DFT results

- Nb1 Rh2 Zn1 (I4/mmm): optB88-vdW computed E_gap 0.00 eV
- Al1 Au1 S2 (001) (C2/c), 11.7 Å film: HSE06 computed E_gap 2.52 eV
- P1 Ti1 (I41md): PBEsol+DMFT computed E_gap 0.00 eV
- Lu1 Na1 Se2 (11-20) (R-3m), 8.0 Å film: LDA computed E_gap 2.02 eV
- Al4 Cu1 (10-11) (R-3m), 7.3 Å film: HSE06 computed E_gap 0.00 eV
- Al6 Ir1 Ru1 Ta4 (P-3m1): HSE06 computed E_gap 0.00 eV
- Ta2RuCo2Ni3 (Amm2): PBEsol computed E_gap 0.00 eV
- At4 Ba4 Pb1, (001) film, about 11 Å thick (on the ordered crystal's own axes), with I for the outermost At: PBEsol computed E_gap 0.34 eV
- Rh6CuAl5 (Cmmm), (010) surface, 18.8 Å film: PBEsol computed E_gap 0.00 eV
- Hf1 Mg1 Zn2 (Fm-3m): r2SCAN+SOC computed E_gap 0.00 eV
- Al2 Mo1 O6 (100) (P42/mnm), 6.7 Å film: GW (G₀W₀@r2SCAN) computed E_gap 3.18 eV
- TiVO4 (Imm2), (010) surface, 9.4 Å film: r²SCAN (remark: doubtful: the gap is so narrow that the bands may be crossed or inverted) computed E_gap 0.11 eV
- HgZn3Te4 (Cm), (010) surface, 6.5 Å film: HSE06 computed E_gap 2.16 eV
- Pb4SnS4Se (Imm2): HSE06 computed E_gap 0.53 eV
- Fe3PtNi3 (I4mm), (100) surface, 5.1 Å film: HSE06 computed E_gap 0.00 eV
- Al1 Ga2 Sr2 (C2/m): HSE06 computed E_gap 0.00 eV